DFT results

C6H12O4S in P2_1, monoclinic / r2SCAN+rVV10 / S 3p orbital occupancy per atom 4.0 / normalized first moment of the occupied S 3p projected density of states about the VBM -2.24 eV
CsAg2Br2Cl in Cmcm, orthorhombic / r2SCAN+rVV10 / Cs 5p orbital occupancy per atom 6.0 / normalized first moment of the occupied Cs 5p projected density of states about the VBM -7.07 eV / Ag 4d orbital occupancy per atom 9.9 / normalized first moment of the occupied Ag 4d projected density of states about the VBM -2.17 eV / Br 4p orbital occupancy per atom 5.6 / normalized first moment of the occupied Br 4p projected density of states about the VBM -1.69 eV
PaNH2 in Pmmn, orthorhombic / DFT-r2SCAN / Pa 6d orbital occupancy per atom 2.1 / normalized first moment of the occupied Pa 6d projected density of states about the VBM -4.41 eV / Pa 5f orbital occupancy per atom 1.5 / normalized first moment of the occupied Pa 5f projected density of states about the VBM -2.76 eV / N 2p orbital occupancy per atom 3.7 / normalized first moment of the occupied N 2p projected density of states about the VBM -3.54 eV
BiPtO3 in P21/m / DFT-r2SCAN / Bi 6s orbital occupancy per atom 1.8 / normalized first moment of the occupied Bi 6s projected density of states about the VBM -9.46 eV / Bi 6p orbital occupancy per atom 1.4 / normalized first moment of the occupied Bi 6p projected density of states about the VBM -4.74 eV / Pt 5d orbital occupancy per atom 8.0 / normalized first moment of the occupied Pt 5d projected density of states about the VBM -3.43 eV
CaCo4Si6 in I-42m / DFT-r2SCAN / Co 3d orbital occupancy per atom 8.1 / centre of gravity of the occupied Co 3d states with respect to the Fermi energy -2.52 eV / Si 3p orbital occupancy per atom 2.8 / centre of gravity of the occupied Si 3p states with respect to the Fermi energy -4.24 eV
LiInSi2O6 clinopyroxene / DFT-r2SCAN / O 2p orbital occupancy per atom 5.1 / normalized first moment of the occupied O 2p projected density of states about the VBM -2.32 eV
MgZnSeS in P3m1, trigonal / DFT-r2SCAN / Zn 3d orbital occupancy per atom 10 / normalized first moment of the occupied Zn 3d projected density of states about the VBM -5.99 eV / Se 4p orbital occupancy per atom 5.4 / normalized first moment of the occupied Se 4p projected density of states about the VBM -1.62 eV / S 3p orbital occupancy per atom 5.3 / normalized first moment of the occupied S 3p projected density of states about the VBM -2.26 eV
BiSbSeBr in R-3m, rhombohedral / r2SCAN+rVV10 / Bi 6s orbital occupancy per atom 2.0 / normalized first moment of the occupied Bi 6s projected density of states about the VBM -11.23 eV / Bi 6p orbital occupancy per atom 2.3 / Sb 5s orbital occupancy per atom 1.8 / normalized first moment of the occupied Sb 5s projected density of states about the VBM -8.38 eV / Sb 5p orbital occupancy per atom 3.1
HfPd6Cu2 in C2/m / DFT-r2SCAN / Hf 5d orbital occupancy per atom 2.8 / centre of gravity of the occupied Hf 5d states with respect to the Fermi energy -3.42 eV / Pd 4d orbital occupancy per atom 9.3 / centre of gravity of the occupied Pd 4d states with respect to the Fermi energy -2.98 eV / Cu 3d orbital occupancy per atom 9.7 / centre of gravity of the occupied Cu 3d states with respect to the Fermi energy -2.49 eV
Tl2ErBiS4 in P2/m, monoclinic / r2SCAN+rVV10 / Tl 6s orbital occupancy per atom 1.9 / normalized first moment of the occupied Tl 6s projected density of states about the VBM -4.55 eV / Tl 6p orbital occupancy per atom 0.9 / Er 5d orbital occupancy per atom 1.8 / Bi 6s orbital occupancy per atom 2.0 / normalized first moment of the occupied Bi 6s projected density of states about the VBM -10.14 eV
Ba7BiSb2O2 in I4/mmm, tetragonal / r2SCAN+rVV10 / Sb 5s orbital occupancy per atom 1.8 / centre of gravity of the occupied Sb 5s states with respect to the Fermi energy -9.21 eV / Sb 5p orbital occupancy per atom 4.8 / centre of gravity of the occupied Sb 5p states with respect to the Fermi energy -2.41 eV / O 2p orbital occupancy per atom 5.3 / centre of gravity of the occupied O 2p states with respect to the Fermi energy -4.36 eV
Ca2MgAu2 in C2/m, monoclinic / DFT-r2SCAN / Au 5d orbital occupancy per atom 9.8 / centre of gravity of the occupied Au 5d states with respect to the Fermi energy -4.92 eV
Mn4AuAlC2 in P-6m2 / DFT-r2SCAN / C 2p orbital occupancy per atom 3.4 / centre of gravity of the occupied C 2p states with respect to the Fermi energy -5.41 eV
Y2Pd9Pt in P4/mmm, tetragonal / DFT-r2SCAN / Y 4d orbital occupancy per atom 1.9 / centre of gravity of the occupied Y 4d states with respect to the Fermi energy -2.87 eV / Pd 4d orbital occupancy per atom 9.3 / centre of gravity of the occupied Pd 4d states with respect to the Fermi energy -2.55 eV / Pt 5d orbital occupancy per atom 9.0 / centre of gravity of the occupied Pt 5d states with respect to the Fermi energy -2.59 eV
La8RhIr5 in I-4, tetragonal / DFT-r2SCAN / La 5d orbital occupancy per atom 2.1 / centre of gravity of the occupied La 5d states with respect to the Fermi energy -2.41 eV / La 4f orbital occupancy per atom 0.2 / centre of gravity of the occupied La 4f states with respect to the Fermi energy -1.98 eV / Rh 4d orbital occupancy per atom 8.4 / centre of gravity of the occupied Rh 4d states with respect to the Fermi energy -2.10 eV
RbCu2IBr2 in P2_1/m, monoclinic / r2SCAN+rVV10 / Br 4p orbital occupancy per atom 5.6 / normalized first moment of the occupied Br 4p projected density of states about the VBM -3.00 eV